First-principles data

* W5Fe (space group P4/mmm): MACE-MPA-0 (machine-learned potential) bulk modulus 323 GPa
* monoclinic GePb5Te6 (space group C2/m, No. 12): PET-MAD-S 1.6 (machine-learned potential) bulk modulus 39 GPa
* Ba2Hg3Ga (space group Pmm2): PET-OMat-S (machine-learned potential) (remark: doubtful: it relaxed to a cell whose proportions differ from the given one's by over 8%) bulk modulus 22 GPa
* orthorhombic HgMg3Se3Te (space group Amm2, No. 38): PBEsol bulk modulus 45 GPa
* triclinic AgCdCuGeS3Se (space group P1, No. 1): PBEsol bulk modulus 69 GPa
* Sb4BNAs4 (space group I-4): MACE-MPA-0 (machine-learned potential) bulk modulus 30 GPa
* BaCaMgAu2 (space group I-4m2): PET-OMAD-S (machine-learned potential) bulk modulus 42 GPa
* Li2BaSe2 (space group P-3m1): PBEsol bulk modulus 36 GPa
* cubic CoSbSn (space group F-43m, No. 216): N12 bulk modulus 108 GPa
* tetragonal IrLuSi3 (space group I4mm, No. 107): HSE06 bulk modulus 147 GPa
* monoclinic Br4HgPb2 (space group C2/m, No. 12): PET-OMAD-S (machine-learned potential) bulk modulus 8 GPa
* LaZr2CoIr (space group Cmcm): PBEsol bulk modulus 121 GPa